DFT results

ordered Sn₀.₂Ge₀.₈Te (Cm, #8) by SevenNet-l3i5 (machine-learned potential) → lowest zone-center optical phonon frequency (negative if imaginary) 35.48 cm^-1
Fe₂CoNi (Imm2, #44) by PET-OMat-S (machine-learned potential) → lowest zone-center optical phonon frequency (negative if imaginary) 90.74 cm^-1
Mn₂FeSn (Ama2, #40) by MACE-MPA-0 (machine-learned potential) → lowest zone-center optical phonon frequency (negative if imaginary) 80.50 cm^-1
PdBiSb (P1̄, #2) by PET-OMat-S (machine-learned potential) → lowest zone-center optical phonon frequency (negative if imaginary) 51.70 cm^-1
ordered In₀.₆Al₀.₄P₀.₄As₀.₆ (R3m, #160) by GGA-PBEsol → lowest zone-center optical phonon frequency (negative if imaginary) 35.96 cm^-1
AuIn₄ (C2/m, #12) by PET-OMat-S (machine-learned potential) → lowest zone-center optical phonon frequency (negative if imaginary) 27.83 cm^-1
TaW₃Ag (Cm, #8) by EAM (force field) → lowest zone-center optical phonon frequency (negative if imaginary) 80.37 cm^-1
VWSi₄ (Cmmm, #65) by GGA-PBEsol → lowest zone-center optical phonon frequency (negative if imaginary) 177.5 cm^-1
LiAg₂Br₃ (Cmmm, #65) by WC → lowest zone-center optical phonon frequency (negative if imaginary) 23.32 cm^-1
CoPtNi (Imm2, #44) by EAM (force field) → lowest zone-center optical phonon frequency (negative if imaginary) 122.1 cm^-1
NbMn (R3̄m, #166) by PET-OMat-S (machine-learned potential) → lowest zone-center optical phonon frequency (negative if imaginary) 149.1 cm^-1
ordered Mg₀.₂Cd₀.₆Hg₀.₂Te (Imm2, #44) by MACE-MPA-0 (machine-learned potential) → lowest zone-center optical phonon frequency (negative if imaginary) 24.97 cm^-1
Li₃Mg₂ (C2/m, #12) by MACE-MPA-0 (machine-learned potential) → lowest zone-center optical phonon frequency (negative if imaginary) 114.9 cm^-1
W₂MoSi₆ (Fmmm, #69) by GGA-PBE → lowest zone-center optical phonon frequency (negative if imaginary) 136.0 cm^-1
SnPtTe₄ (Imma, #74) by PET-MAD-S 1.6 (machine-learned potential) → lowest zone-center optical phonon frequency (negative if imaginary) 45.00 cm^-1
Si₃Ge₂Sn (Imm2, #44) by GGA-PBEsol → lowest zone-center optical phonon frequency (negative if imaginary) 69.15 cm^-1
Cd5S2SeTe2 (R3m) by PET-MAD-S 1.6 (machine-learned potential) → lowest zone-center optical phonon frequency (negative if imaginary) 23.47 cm^-1
Ca4PSbO (I4mm) by GGA-PBEsol → lowest zone-center optical phonon frequency (negative if imaginary) 93.69 cm^-1
Mg₄Ni₃ (C2/m, #12) by MACE-MPA-0 (machine-learned potential) → lowest zone-center optical phonon frequency (negative if imaginary) 28.91 cm^-1
TiMoN (I4̄m2, #119) by MACE-MPA-0 (machine-learned potential) → lowest zone-center optical phonon frequency (negative if imaginary) 127.2 cm^-1
LaMnRuSi2 (I-4m2) by PET-OMat-S (machine-learned potential) → lowest zone-center optical phonon frequency (negative if imaginary) 135.4 cm^-1
WTiO₄ (I4̄m2, #119) by DFT-LDA → lowest zone-center optical phonon frequency (negative if imaginary) 187.8 cm^-1
RuCuAl₂ (Cmme, #67) by GGA-PBEsol → lowest zone-center optical phonon frequency (negative if imaginary) 117.8 cm^-1
FeNiGe₂ (Pmn2₁, #31) by PET-OMat-S (machine-learned potential) → lowest zone-center optical phonon frequency (negative if imaginary) 106.8 cm^-1
ordered W₀.₅Mo₀.₅N (P3m1, #156) by GGA-PBEsol → lowest zone-center optical phonon frequency (negative if imaginary) 92.36 cm^-1
BiSbSe₂Te (R3m, #160) by PET-OMat-S+D3(BJ) (machine-learned potential) → lowest zone-center optical phonon frequency (negative if imaginary) 48.17 cm^-1
InAuPdSn (P3m1, #156) by GGA-PBEsol → lowest zone-center optical phonon frequency (negative if imaginary) 83.82 cm^-1
Mn₂PdNi (P4/mmm, #123) by GGA-PBEsol → lowest zone-center optical phonon frequency (negative if imaginary) 132.0 cm^-1
MgZnSe2 (P3m1) by PET-MAD-S 1.6 (machine-learned potential) → lowest zone-center optical phonon frequency (negative if imaginary) 56.27 cm^-1
ordered Si₁.₅Ge₀.₅C (I4̄m2, #119) by MACE-MPA-0 (machine-learned potential) (remark: doubtful: it relaxed to a cell whose proportions differ from the given one's by over 8%) → lowest zone-center optical phonon frequency (negative if imaginary) 140.8 cm^-1
BaAgNiP₂ (I4̄m2, #119) by DFT-LDA → lowest zone-center optical phonon frequency (negative if imaginary) 73.76 cm^-1
HfNb₃N₄ (Imm2, #44) by PET-OMat-S (machine-learned potential) → lowest zone-center optical phonon frequency (negative if imaginary) 147.8 cm^-1